In$_5$AlAs$_6$ (space group Cm, no. 8), -2% [010] uniaxial strain by MACE-MPA-0 (machine-learned potential) => energy relative to the unstrained cell 2.306 meV/atom, uniaxial stress, positive in tension -1.302 GPa
cubic strontium titanate (space group Pm$\bar{3}$m, no. 221) by PBE+SOC => energy relative to the P4mm structure 0.85 meV/atom